Calculated properties

- triclinic Mg$_4$In$_5$Bi$_2$ (space group P-1): DFT (r2SCAN) DOS at the Fermi level 0.38 per eV per atom
- monoclinic Ag$_3$Zn$_7$ (space group C2/m): DFT (r2SCAN) C44 50.9 GPa, C55 17.8 GPa, C66 47.8 GPa, C15 11.6 GPa, C25 5.0 GPa, C35 -16.3 GPa
- rhombohedral ScRhF$_6$ (space group R-3): DFT (r2SCAN) bulk modulus K 27 GPa
- tetragonal Ag$_4$Au$_5$Al (space group P4/mmm): DFT (r2SCAN) interband ε$_2$ averaged over 800–2500 nm 33
- monoclinic ScCu$_2$Au$_8$ (space group C2/m): DFT (r2SCAN) modulus of the copper nuclear quadrupole coupling e²Qq/h 3.46 MHz, highest zero-field quadrupole resonance frequency of the Cu nuclei 1.73 MHz
- PrTeCl (space group P4/nmm): r²SCAN+rVV10 ⟨q$_{Bader}$⟩(Pr) 1.91 e, ⟨q$_{Bader}$⟩(Te) -1.13 e, ⟨q$_{Bader}$⟩(Cl) -0.78 e
- La8RhCu2 (space group C2/m): DFT (r2SCAN) ε$_2$^inter(3 eV) 11, ε$_2$^inter(5 eV) 5.2
- Ba3Zn2Al4 (space group C2/m): DFT (r2SCAN) average Bader volume of Ba 30.8 Å^3, average Bader volume of Zn 29.4 Å^3, average Bader volume of Al 27.7 Å^3
- RbLiHgSe2 (space group I-4m2): r²SCAN+SOC Δ$_{SO}$ 0.28 eV, valence-band spin-splitting energy 0.00 meV, conduction band spin-splitting energy 0.00 meV
- CsNaFeBr4 (space group P-1): r²SCAN+U+rVV10 shifted to the HSE06 gap refractive index at 589 nm for light polarized at 7° to b 1.76, refractive index n at 6° from [100] (λ = 589 nm) 1.77, refractive index at 589 nm for light polarized nearly perpendicular to the ab plane 1.79
- triclinic Hg$_2$CdF$_8$ (space group P-1): hybrid DFT (HSE06) calculated bandgap energy 1.8 eV
- KSrMnO4 (space group P212121): r²SCAN+U main component V$_{zz}$ of the EFG tensor at K 1.14 ×10²¹ V/m², asymmetry parameter of the electric field gradient at K 0.70, modulus of the potassium nuclear quadrupole coupling e²Qq/h 1.66 MHz, highest zero-field quadrupole resonance frequency of the K nuclei 0.897 MHz, main component V$_{zz}$ of the EFG tensor at Sr 4.57 ×10²¹ V/m², asymmetry parameter of the electric field gradient at Sr 0.80